Simulation summary

ScO2 (space group #12) was studied in r²SCAN, where its calculated band gap equals 3.93 eV.
USb (space group #221) was studied in r²SCAN, where its net magnetization equals 1.51 Bohr magnetons per atom.
SnHf3O2 (space group #12) was studied in PBEsol, where its lowest zone-centre optic mode frequency (negative when imaginary) equals 82.93 cm-1.
Within WC, Ca3SeO6 (space group #148) is found to have an enthalpy of formation of -2.30 eV per atom.
CdNi3 (space group #25) (lattice parameters set to Ni3Ag values) was studied in HSE06, where its calculated band gap equals 0.00 eV.
Within PBEsol, PbAl8 (space group #139) is found to have an incompressibility of 68 GPa.
AuHgNi10 (space group #12) (shear strain of +4.5% between the [010] and [100] directions) was studied in r²SCAN (remark: doubtful), where its energy relative to the unstrained structure equals 8.585 meV atom⁻¹ and its stress in shear equals 5.128 GPa.
ZnHgCd2S4 (space group #6) (-3% (001) biaxial strain) was studied in Stillinger-Weber (force field), where its energy relative to the unstrained structure equals 17.00 meV atom⁻¹ and its average of the two in-plane principal stresses (tension taken as positive) equals -3.965 GPa.
PdCo3B2 (space group Fmm2) was studied in SOGGA, where its net magnetization equals 0.54 Bohr magnetons per atom.
V5Zr4 (space group #139) (FM state) was studied in PBEsol, where its a equals 9.866 angstrom, its cell parameter along the c axis equals 3.121 angstrom, its mass density equals 6.773 g/cm³ and its mean NN distance equals 2.647 angstrom.
Within SCAN, BaMg2AsBi (space group #8) (Cm-type order, 61% pairs of dissimilar atoms) (remark: doubtful: it includes the strain energy of another functional's geometry) is found to have a configurational energy relative to the ordered Cm structure containing 50% unlike pairs of -10.85 meV atom⁻¹.
SnZnAl2N4 (space group #6) was studied in PET-OMAD-S (machine-learned potential), where its Hill-averaged shear modulus GH equals 83.88 GPa, its VRH Young's modulus equals 215.6 GPa, its ν_VRH equals 0.285, its longitudinal wave velocity of the polycrystalline aggregate equals 7.385 km s⁻¹, its polycrystalline transverse sound velocity equals 4.046 km s⁻¹ and its θD^el equals 588.1 K.